According to HSE12s, the (110) surface of Hf5Fe4Pd (P4/mmm) (8.7 Å film) has a calculated band gap of 0.00 eV.

At the HISS level, the (010) facet of gadolinium disilicate (Gd2Si2O7) (No. 14) (16.5 Å thick film) shows a calculated band gap of 6.30 eV.

According to DFT-HSE06, NdY3S6 (No. 11) has a calculated band gap of 1.69 eV.

According to DFT-HSE06, BeCN2 (No. 119) has a calculated band gap of 4.91 eV.

According to DFT-HSE06, a (100) film of CaMg2Cu4 (about 8 Å thick (on the ordered crystal's own axes)) has a calculated band gap of 0.00 eV.

According to DFT-r2SCAN, the (110) surface of CaSc4Ni5 (P4/mmm) (6.7 Å film) has a calculated band gap of 0.00 eV.

At the DFT-HSE06 level, a (10-10) thin film of Ca2Ag (approx. thickness 7 Å, Sr instead of the outermost Ca) shows a calculated band gap of 0.00 eV.

According to DFT-r2SCAN, WMoCr (No. 156) has a calculated band gap of 0.00 eV.

According to DFT (LDA), Hf2C (No. 166) has a calculated band gap of 0.00 eV.

According to DFT-PBEsol, the (101) facet of americium(III) oxychloride (AmOCl) (No. 129) (13.6 Å thick film) (remark: doubtful) has a calculated band gap of 0.00 eV.

At the GW (G0W0 from r2SCAN) level, LiCu2TaSe3S (No. 8) shows a calculated band gap of 2.65 eV.

According to RS-DDH, Ba2SbH (P4/nmm) has a calculated band gap of 1.18 eV.

At the PBEsol+DMFT level, Ca3Co4Ga2 (C2/m) shows a calculated band gap of 0.00 eV.

According to optB86b-vdW, a free-standing 2D crystal of Sb3Se4 (No. 166) (1 ML) has a calculated band gap of 0.00 eV.

At the DFT-HSE06 level, the (110) surface of MgYPdAu (F-43m) (11.9 Å film) shows a calculated band gap of 0.00 eV.

At the DFT-HSE06 level, Mg2Hg2ZnCd3S8 (Pm) shows a calculated band gap of 1.89 eV.